Computed values

Compound  Symmetry  Case  Method  Remark  Young's modulus E in the linear elastic regime [GPa]
RhSi  No. 198  B20 structure, tensile strain along [100] with all other stress components zero  r²SCAN  -  230
FeAl  Pm-3m  in tension along [110], other stresses relaxed  r²SCAN  a lower, probably false magnetic state was set aside  313